First-principles data

| Crystal | Symmetry | Theory | Result |
|---|---|---|---|
| tetragonal Ag$_{2}$AuZn | P4/mmm | r²SCAN | interband contribution to ε$_{2}$ at 3 eV 4.8; interband contribution to ε$_{2}$ at 5 eV 4.3 |
| HfVSi | P4/nmm | r²SCAN | interband contribution to ε$_{2}$ at 3 eV 17; interband contribution to ε$_{2}$ at 5 eV 7.9 |
| SrAgAuSn2 | I-4m2 | r²SCAN | interband contribution to ε$_{2}$ at 3 eV 15; interband contribution to ε$_{2}$ at 5 eV 5.3 |
| cubic InPrPt$_{4}$ | F$\bar{4}$3m | r²SCAN | interband contribution to ε$_{2}$ at 3 eV 14; interband contribution to ε$_{2}$ at 5 eV 7.4 |
| tetragonal PSnSr | P4/nmm | r2SCAN+rVV10 | interband contribution to ε$_{2}$ at 0.5 eV 2.0; interband contribution to ε$_{2}$ at 0.75 eV 1.8; interband contribution to ε$_{2}$ at 1 eV 2.4; interband contribution to ε$_{2}$ at 1.25 eV 8.1; interband contribution to ε$_{2}$ at 1.5 eV 8.2; interband contribution to ε$_{2}$ at 2 eV 9.8 |
| tetragonal La$_{2}$PdSn$_{8}$ | P4/mmm | r²SCAN | interband contribution to ε$_{2}$ at 0.5 eV 114; interband contribution to ε$_{2}$ at 0.75 eV 83; interband contribution to ε$_{2}$ at 1 eV 77; interband contribution to ε$_{2}$ at 1.25 eV 53; interband contribution to ε$_{2}$ at 1.5 eV 34; interband contribution to ε$_{2}$ at 2 eV 22 |
| Ca3RhZn3 | C2/m | r²SCAN | interband contribution to ε$_{2}$ at 0.5 eV 79; interband contribution to ε$_{2}$ at 0.75 eV 42; interband contribution to ε$_{2}$ at 1 eV 30; interband contribution to ε$_{2}$ at 1.25 eV 21; interband contribution to ε$_{2}$ at 1.5 eV 17; interband contribution to ε$_{2}$ at 2 eV 12 |
| Nb2Ni2Al | Cmmm | r²SCAN | interband contribution to ε$_{2}$ at 0.5 eV 51; interband contribution to ε$_{2}$ at 0.75 eV 41; interband contribution to ε$_{2}$ at 1 eV 37; interband contribution to ε$_{2}$ at 1.25 eV 33; interband contribution to ε$_{2}$ at 1.5 eV 28; interband contribution to ε$_{2}$ at 2 eV 27 |